Calculated properties

When monoclinic LiHCO3 in P2_1/c, no. 14 is calculated with r²SCAN+rVV10, the compression modulus is 53 GPa. When LiYSnWO6 in P21 is calculated with DD-r²SCANH with spin-orbit coupling, the calculated bandgap is 3.05 eV. We ran r2SCAN on He in an interstitial position in orthorhombic Si2ON2 in Imm2, no. 44 and found that its binding energy for single-He insertion is -0.31 eV, its volume occupied by a single inserted He atom is 4.6 Å3 and its change in total magnetic moment of the cell on adding one He atom is 0.00 μB. We ran r2SCAN on He in an interstitial position in triclinic MgSc8SiS10 in P-1, no. 2 and found that its binding energy for single-He insertion is -0.39 eV, its volume occupied by a single inserted He atom is 4.0 Å3 and its change in total magnetic moment of the cell on adding one He atom is 0.00 μB. When rhombohedral TiVO3 in R3c, no. 161 is calculated with r²SCAN+U, the total magnetic moment per atom is 0.00 μB per atom. We ran HSE06 on monoclinic YBi2ScO8 in C2/c, no. 15 and found that its calculated bandgap is 2.41 eV. We ran r2SCAN on orthorhombic Y2W3O12 in Pbcn, no. 60 and found that its mass per unit volume is 4.27 g/cm³, its energy relative to competing phases is 17 meV per atom and its cohesion energy is 6.74 eV atom⁻¹. In the lab, Y2W3O12 (Pbcn) shows a density of 4.4 g/cm³. When trigonal Ca3Lu2O6 in P-3m1, no. 164 is calculated with r2SCAN, the total magnetic moment per atom is 0.00 μB per atom. We ran r2SCAN on monoclinic Ru3Zn in P2_1/m, no. 11 and found that its calculated bandgap is 0.00 eV. We ran HSE06 on I-Cu2WSe4 and found that its calculated bandgap is 1.96 eV. When tetragonal ordered InSb0.5P0.5 in I-42d, no. 122 is calculated with HSE06, the calculated minimum vertical gap between the valence and conduction bands is 0.75 eV and the calculated band gap with SOC is 0.63 eV. We ran r2SCAN on tetragonal Y2Co14B in P4_2/mnm, no. 136 (elements: metals) and found that its lowest formation energy of an AB + BA antisite defect pair is 1.62 eV. We ran r2SCAN on tetragonal CuZn2CoS4 in I-42m, no. 121 and found that its atomic volume is 18.5 A^3/atom. We ran r2SCAN on tetragonal Sm5NiBi2 (211) in I4/mcm, no. 140 and found that its E_surf is 0.87 J/m². We ran r2SCAN on cubic Pd3Sb in Pm-3m, no. 221 and found that its average surface energy γ_avg of the Wulff particle is 1.00 J/m², its surface area fraction of the dominant form on the equilibrium crystal shape is 54 %, its Wulff shape flatness is 1, its elongation of the equilibrium crystal habit is 1, its sphericity of the Wulff shape is 0.95 and its formation energy at a particle size of 5 nm is -0.220 eV atom⁻¹. When cubic Ti4Ge3 (110) in I-43d, no. 220 is calculated with r2SCAN, the electron work function is 3.50 eV. We ran r2SCAN on tetragonal Ta5PtZn2 (210) in P-4m2, no. 115 and found that its E_surf is 2.36 J/m². We ran r2SCAN on Ni2Zn3Ga in P-3m1 and found that its total magnetic moment per atom is 0.00 μB per atom. We ran r²SCANh on orthorhombic Pt31SnS32 in Imm2, no. 44 and found that its calculated bandgap is 0.55 eV. We ran r2SCAN on Ta2WS6 in P63/mcm and found that its compression modulus is 43 GPa. When the (101) surface of Na16Hg3Te8 in I4/mmm is calculated with r²SCAN+rVV10, the ionization potential (IP) is 3.71 eV. We ran r²SCAN+rVV10 on orthorhombic NaAlI4 in Pnma, no. 62 and found that its calculated bandgap is 3.95 eV. When tetragonal Sc2SnTe in P4/nmm, no. 129 is calculated with r2SCAN, the mass per unit volume is 5.42 g/cm³, the energy relative to competing phases is 90 meV per atom, the cohesion energy is 4.35 eV atom⁻¹ and the DOS(EF) is 0.31 per eV per atom. We ran r2SCAN on tetragonal Mg26Cd9SnTe36 (100) in P-4m2, no. 115 and found that its E_surf is 0.31 J/m². We ran r2SCAN on orthorhombic Ba3InAs3 in Pnma, no. 62 and found that its formation enthalpy is -1.23 eV atom⁻¹. When cubic RaPbO3 in Pm-3m, no. 221 is calculated with r²SCAN+rVV10, the total magnetic moment per atom is 0.00 μB per atom. When cubic Al32BiAs31 in P-43m, no. 215 is calculated with r²SCANh, the total magnetic moment per atom is 0.00 μB per atom. When a neutral Zr vacancy in BaSrZrNbO6 in F-43m (Zr-rich) is calculated with r2SCAN, the formation energy E_f is 2.92 eV. When Cu3PS4 in Pmn21 (gap: HSE06, wavelength: 589, thickness: 500) is calculated with r²SCAN with independent particles and HSE06's gap, the polarization-dependent absorption edge shift is 0.17 eV, the optical absorption coefficient α at 589 nm is 0.00 per μm, the theoretical maximum solar cell efficiency for a film 500 nm thick is 13.2 % and the ion-clamped dielectric constant within the independent-particle approximation (IPA) is 7.76. When monoclinic AgPH2S in P2, no. 3 is calculated with r²SCANh, the formation enthalpy is -0.11 eV atom⁻¹. We ran r²SCAN+rVV10 on NaCaMgZrCo3Si3 in P4mm and found that its compression modulus is 46 GPa. When monoclinic BiTeSe in C2/m, no. 12 is calculated with r²SCAN+rVV10, the atomic volume is 31.9 A^3/atom.